- La2YIn3Se6 in C2/m: DFT-PBEsol hole mass (harmonic mean over directions) 0.240 m_e, shear modulus (Hill average) 21.12 GPa, Young's modulus (Hill average) 53.78 GPa, Poisson's ratio (Hill average) 0.273, longitudinal speed of sound in a polycrystal 3.473 km/s
- YGaSnSi in P4/mmm: SevenNet-l3i5 (machine-learned potential) lowest optical phonon at the zone centre (negative if imaginary) 18.84 cm⁻¹
- SiGe10C3 in Imm2: DFT-r2SCAN (remark: doubtful) density of states within about 0.4 eV of the Fermi level 0.131 states/eV per atom
- Mn6GaGe in P4/mmm: DFT-PBEsol (remark: not the ground state) elastic constant C44 145.2 GPa, Poisson's ratio (Hill average) 0.364, longitudinal speed of sound in a polycrystal 5.861 km/s, transverse speed of sound in a polycrystal 2.708 km/s, elastic Debye temperature 401.8 K
- Co2BiSbO6 in R-3: DFT-PBEsol formation energy -1.1 eV per atom
- Hf4InC2Bi in P-6m2, on the lattice of Hf4InC2Sb: DFT-r2SCAN calculated band gap 0.0 eV
- InAl3BP5 in Cm: vdW-DF calculated band gap 1.1 eV
- MoTe2 in P21/m, at 1 GPa: r²SCAN+D3(BJ) calculated band gap 0.0 eV; vs measured: MoTe2 (1T', P21/m): optical gap 0.06 eV (monolayer, mechanically exfoliated, approximate, FTIR absorption)